Calculated properties

| Formula | Space group | Case | Method | Remark | Result |
|---|---|---|---|---|---|
| initially clean m-HfO2(-111) with an adsorbed HF density of 10.7 × 10¹⁴ cm⁻² | - | surface area of 1.31 nm² per cell | r²SCAN+rVV10 | a rebuilt layer, which a real surface needn't reach | mean Bader charge before the modification, lifted surface Hf bonded to 6 F of the added atoms 2.69 e; mean Bader charge after the modification, lifted surface Hf bonded to 6 F of the added atoms 2.88 e |
| TiN(111) with θ(O) = 1 at the next N sites and θ(H) = 1/3 on top of the O | - | reaction O-H* + AlMe2(OiPr) → O-AlMe(OiPr)* + CH4 (AlMe2(OiPr) = isopropoxodimethylaluminium), lateral cell area 0.93 nm², under 10 Pa of gas | transition-state theory on optB88-vdW//r²SCAN+rVV10 | r2SCAN+rVV10 missed its lab check on sticking probabilities | log10 of the net rate per site in s⁻¹ at 150 °C, for this reaction in the absence of competing ones 4.4; log10 of the net rate per site in s⁻¹ at 250 °C, for this reaction in the absence of competing ones 4.3; log10 of the net rate per site in s⁻¹ at 350 °C, for this reaction in the absence of competing ones 4.3; log10 of the net rate per site in s⁻¹ at 450 °C, for this reaction in the absence of competing ones 4.3 |
| excess oxygen atom in a-Ti35Al15N50 | - | in one cell, at the most stable site, with nearby atoms Al 1.81, Ti 1.96, Ti 2.22, Ti 2.31 Å away, without zero-point energy | RPBE on rescaled r²SCAN geometries | not checked against measurements; a learned potential made the glass | dissolution energy per atom from gaseous triplet O2 at the most stable site -4.63 eV |
| AlMe2F adsorbed on bare Cu(111) | - | coverage 1.14 × 10¹⁴ cm⁻², molecular state | rev-vdW-DF2 | - | shortest Al-Cu bond length between adsorbate and surface 2.75 Å |
| silicon | - | N–Sb complex (N_i–Sb_Si), charge +1, Cs symmetry, atom: the defect's N, with 3 Si as neighbours | r2SCAN | - | single-atom spring constant k_max along the stiffest direction with all other atoms clamped 32.7 eV/Å²; on-site IFC (intermediate axis, other atoms fixed) 25.2 eV/Å²; smallest eigenvalue of the on-site force-constant matrix with all other atoms held fixed 3.65 eV/Å² |
| TaN | P-6m2 | free-standing 0.57 nm diameter [10-10] nanowire, 12 atoms per repeat, as Ta6N6, 300 K, current along the wire | PBEsol on rescaled r²SCAN geometries | not checked against measurements; run without spin, though it may be magnetic | ballistic conductance for a Fermi level shift of -0.2 eV 1.87 G₀; ballistic conductance for a Fermi level shift of -0.1 eV 0.543 G₀; ballistic conductance for a Fermi level shift of +0.1 eV 0.507 G₀; ballistic conductance for a Fermi level shift of +0.2 eV 1.96 G₀ |
| aqueous cleavage of the Si-N bond of Si(OPO(OH)2)(OH)2-NHSiH3 (a cluster model of nitride in phosphoric acid) by F⁻ | - | 3 extra explicit H2O, [etchant] = 1 M, associative pathway | ωB97M-V/SMD//B3LYP-D4 | this method missed its lab check; ωB97M-V's Si-N barriers are far below those from measured etch rates | gas-phase electronic energy term in the Gibbs free energy barrier ΔG‡ at 25 °C 128.1 kJ mol⁻¹; solvation contribution to the Gibbs free energy of activation (implicit solvent, 25 °C) -88.4 kJ mol⁻¹; ZPE correction to the activation free energy at 25 °C -6.1 kJ mol⁻¹; thermal enthalpy term in the activation free energy at 25 °C -2.7 kJ mol⁻¹; −TΔS‡ at 25 °C 6.9 kJ mol⁻¹ |
| the gas-phase ion-pair formation e⁻ + ZrCl(OMe) → Zr(OMe)⁺ + Cl⁻ + e⁻ | - | - | PBE0-D3(BJ)//ωB97X-D3(BJ) | not checked against measurements; a ground state's spin is unsure | thermochemical reaction threshold ΔE(0 K) 7.57 eV |
| *Al(CH3)2F → *Al(CH3)2 + *F on Al3Ta(110) (Al-terminated) | - | - | harmonic transition-state theory on r²SCAN+rVV10//rev-vdW-DF2 | the same calculation in rev-vdW-DF2 missed its lab check on barriers | decadic logarithm of the forward rate coefficient in s⁻¹ at 200 °C 5.6; decadic logarithm of the forward rate coefficient in s⁻¹ at 300 °C 7.0; decadic logarithm of the forward rate coefficient in s⁻¹ at 400 °C 8.0; common logarithm of the rate constant of the back reaction in s⁻¹ per site, at 300 °C and unit coverages 12.9; log10 γ at 300 °C, γ = reaction probability per gas-surface collision 0.0 |
| Cl atom elimination from WHCl3 upon gas-phase electron capture to leave the WHCl2⁻ anion | - | - | B2GP-PLYP-D3(BJ)//ωB97X-D3(BJ) | not checked against measurements | thermochemical reaction threshold ΔE(0 K) 2.65 eV |
| a-InGaZnO4 (cooling rate 3 K/ps) | - | O atom (bonded to 2 Ga and 2 Zn; 3.07 Å from the defect) at interstitial H (charge -1; as a hydroxyl; nearest metals Zn at 2.5 Å, Zn at 2.6 Å, Ga at 2.7 Å, Zn at 2.8 Å and Ga at 3.2 Å) | LAK on r²SCAN geometries | such values missed their lab check; a learned potential made the glass; metals trap two of the electrons, and in HSE06 such forms are almost never as stable as charge +1; includes a lasting rearrangement of the glass | ¹⁷O quadrupole coupling constant (C_Q) 2.35 MHz |
| amorphous SiO2 surface with an OH density of 4.1 nm⁻² | - | reaction [C4H7O2]* + Hf(NMe2)4 → NMe2* + [C4H7O2]Hf(NMe2)3 (Hf(NMe2)4 = tetrakis(dimethylamido)hafnium) at a full inhibitor layer of butanoic acid (bound by nPrCOOH + OH* → C4H7O2* + H2O; 3.4 per nm²), less one molecule per cell,, A = 1.45 nm² per cell | HSE06-D3(BJ)//r²SCAN+rVV10 | not checked against measurements; one patch of a glass that a learned potential made; the slab has a lower form | reaction energy from the separated reactants to the separated products -0.39 eV |
| Al impurity at the coincidence interface of (110)-oriented Mo and (0001)-oriented Ru | - | one solute per 1.05 nm² of interface, lattice-matched at 15:16 surface cells with a 24.7° twist, mismatch strain of 3% and 0.9% taken up by Ru | r2SCAN | this method missed its lab check; an idealized interface, with no sites tried inside the Ru | change in ideal work of separation per segregant atom, Rice-Wang thermodynamic model, segregant on the Mo fracture surface (negative if embrittling) -0.55 eV; segregation-induced change in ideal work of fracture per unit area, solute ending up on the Mo fracture surface -0.08 J m-2 |
| monoclinic Hf0.5Zr0.5O2 of space group P21/c doped with Al (6.25% of cation sites) and Sc (6.25% of cation sites), compensated by vacancies on 3.12% of O sites | - | unstressed, disorder represented by a single Hf14Zr14Al2Sc2O62 quasirandom cell | PBEsol | not checked against measurements | pseudocubic lattice parameter, shortest axis 5.086 Å; second-longest pseudocubic lattice parameter 5.158 Å; length of the longest pseudocubic cell edge 5.261 Å |
| HfCl(NH2)3(g) dissociating to HfCl(NH2)2(g) and NH2(g) | - | - | r²SCAN-D4//ωB97X-D3(BJ) | not checked against measurements | bond dissociation energy at 0 K 4.42 eV |
| gas-phase dissociative ionization e⁻ + Mo(MeCp)(CO) → Mo(CO)⁺ + MeCp + 2 e⁻ | - | - | r²SCAN-D4//ωB97X-D3(BJ) | not checked against measurements; a ground state's spin is unsure | thermochemical reaction threshold ΔE(0 K) 10.42 eV |
| Os2Al3 | I4/mmm | 0.2 at.% excess Os | PBEsol + transition-state theory with r²SCAN vibrations | the same calculation in r2SCAN missed its lab check on diffusion in compounds; uses lower magnetic states in which it wasn't relaxed; a lower path may exist | local Arrhenius slope −k_B ∂ln D/∂(1/T) at 300 °C for net-transport, non-tracer D of whole formula units within the basal plane 2.66 eV; common logarithm of the basal-plane net-transport diffusivity (not the tracer value) of whole formula units in cm²/s at 100 °C -39.3; common logarithm of the basal-plane net-transport diffusivity (not the tracer value) of whole formula units in cm²/s at 300 °C -26.7; common logarithm of the basal-plane net-transport diffusivity (not the tracer value) of whole formula units in cm²/s at 400 °C -23.2 |
| an SnS-type monolayer of GeS | - | in a form with no polar shift, on its own relaxed lattice | r2SCAN | not checked against measurements | E_tot w.r.t. the polar form 292.47 meV per 4-atom cell |
| gaseous Rh(MeCp) | - | name: (methylcyclopentadienyl)rhodium | ωB97M-V//ωB97X-D3(BJ) | the singlet is spin-contaminated, so the true gap is probably about twice this | S–T gap E_singlet − E_triplet (without ZPVE) 0.25 eV |
| gallium nitride | - | N-on-Ga antisite defect (N_Ga), total magnetic moment 1 μB for q = -1 and 2 μB for q = -2 | DD-r²SCAN | the spin is unsure; such barriers missed their lab check, and real ones can be far lower | electron capture barrier E_b (classical, CCD, initial charge state q = -1) 0.00 eV; Marcus electron-capture barrier, q = -1 0.00 eV; nonradiative hole capture barrier in the Marcus approximation, charge state -2 before capture 1.01 eV |
| clean W(110) surface | - | bis(cyclopentadienyl)dimethylhafnium adsorbed on a full inhibitor layer of acetic acid (bound by AcOH → C2H3O2* + ½ H2; 7.4 per nm²), less one molecule per cell,, A = 1.48 nm² per cell | r²SCAN+rVV10 | not checked against measurements | adsorption energy for molecular (undissociated) adsorption, negative if favorable -0.49 eV |
| the reaction CHCHCHCHCHO* → CHCHCHCHCO* + H* on Rh(111) | - | - | rev-vdW-DF2 | not checked against measurements | reaction energy E_rxn, non-interacting separate adsorbates -0.44 eV |
| reaction intermediate of TaBr5 + AlH(CH3)2 → TaHBr4 + Al(CH3)2Br (ligand exchange, gas phase) | - | singlet spin state, old bonds retained alongside the new | ωB97X-D3(BJ) | - | entropy difference ΔS vs. free reactants (298 K, 1 bar) -173.5 J/(mol K); length of the additional Ta-Al bond between the two reactants 3.14 Å; MBO of the extra Ta–Al bond between the two reactants 0.16; q_Hirshfeld (first reactant fragment) 0.05 e |
| hexagonal lanthanum oxide | P-3m1, #164 | substitutional Cl on the O site (Cl_O), 1a site coordinated by 6 La and 6 O, average neighbour distance 2.94 Å, with elemental reservoirs | rev-vdW-DF2 with HSE06 band edges | a lower state may be missing; not checked against measurements | formation energy (E_F = E_g/2) 1.41 eV; equilibrium charge state for a mid-gap Fermi level 1 e |
| a-In–Ga–Zn–O with cation ratio In:Ga:Zn = 2:3:1 | - | 12 O atoms (those within 4 Å of the defect) at an O vacancy (charge 0; the missing O was bonded to 1 In and 2 Ga; nearest metals Ga at 1.5 Å, Ga at 1.5 Å, In at 2.3 Å, Ga at 2.7 Å and Ga at 3.5 Å) | r2SCAN | not checked against measurements; a learned potential made the glass | average defect-induced change in the initial-state O 1s binding energy of the same atoms -0.08 eV |
| Mo(110), with half a layer of O in threefold hollows (2×1) | - | F atom (bonded to W, and to Mo of the surface; one of 2 alike) of intact adsorbed WF6, coverage 0.89 per nm² | RPBE ΔSCF on r²SCAN+rVV10 geometries | not checked against measurements | F 1s binding energy plus the adsorbate-free surface's work function minus the 1s binding energy of F bonded to W in gaseous WF6 -3.92 eV |
| amorphous In-Ga oxide (In:Ga = 1:5) | - | Ga atom (bonded to 4 O at 1.84 to 1.89 Å) (the higher in coupling of 2 such), defect-free, quenched sample 1 | HSE06 on r²SCAN geometries | such values missed their lab check; a learned potential made the glass | ⁷¹Ga NMR quadrupolar coupling parameter C_Q 10.3 MHz |
| amorphous Ga-Zn-O with Ga:Zn = 1:5 | - | O atom (bonded to 1 Ga and 3 Zn; 2.90 Å from the defect) at an O vacancy holding one H (charge +1; as H on metal; the missing O was bonded to 4 Zn; nearest metals Zn at 1.7 Å, Zn at 2.1 Å, Zn at 2.7 Å, Zn at 2.7 Å and Ga at 3.2 Å) | r2SCAN | such values missed their lab check; a learned potential made the glass | ¹⁷O quadrupole coupling constant (C_Q) 2.34 MHz; quadrupole asymmetry parameter η 0.21 |
| electron-impact dissociative attachment of GaHBr2 gas forming GaHBr and Br⁻ | - | - | PBE0-D3(BJ)//ωB97X-D3(BJ) | not checked against measurements | thermochemical reaction threshold ΔE(0 K) 0.43 eV |
| reaction Al(CH3)3* → Al(CH3)2* + CH3* on Al/Ni-terminated NiAl(110) precovered with 3.2 CH2CHCH2 per nm² | - | in-plane cell area 0.94 nm² | optB88-vdW//rev-vdW-DF2 | the same calculation in rev-vdW-DF2 missed its lab check on clean surfaces' barriers; the saddle has no imaginary mode on a rigid slab; it binds differently on the clean surface | ΔE_TS relative to the clean surface (gas-phase reference for both) 0.42 eV |
| IrAl | Pm-3m, #221 | randomly located hydrogen interstitial defects (H_i), mean over directions with stationary atoms, 6.1 defects for every 100 sites of the host lattice | PBEsol + Kubo-Greenwood | not checked against measurements; over 15% unsure, as the sampled cells differ; the extrapolation to zero broadening is over 20% unsure; spin-orbit coupling, which is left out, would probably raise it; a cell changed shape, which a film might not allow; not fully relaxed | residual resistivity ρ_0 33.5 μΩ·cm; residual resistivity per unit defect concentration 5.5 μΩ cm per % of sites |
| amorphous TiO2 surface with an OH density of 4.1 nm⁻² | - | reaction MoCl5 → MoCl4* + Cl* at a full inhibitor layer of acetylacetone (enol) (bound by Hacac + OH* → C5H7O2* + H2O; 2.0 per nm²), less one molecule per cell,, A = 1.46 nm² per cell | HSE06-D3(BJ)//r²SCAN+rVV10 | not checked against measurements; one patch of a glass that a learned potential made | reaction energy to the adsorbed products, relative to the separated reactants -1.76 eV |